Computed values

Formula; Case; Method; Isotropic ¹³C hyperfine coupling a [MHz]; Axial ¹³C hyperfine coupling b (A∥ = a + 2b) [MHz]; Net spin on the atom (in its Voronoi cell) [electrons]
4H-silicon carbide; cobalt incorporated on the silicon sublattice (Co_{Si}), 4H polytype, charge -2, spin 3/2, on the hexagonal site of Si, about C3v symmetry, nucleus: C with 4 Si at 1.87 to 1.91 Å, 4.78 Å from the atom with the most spin, mean of 3 alike; DD-PBE0 on HSE06 geometries; 1.72; 0.26; 0.004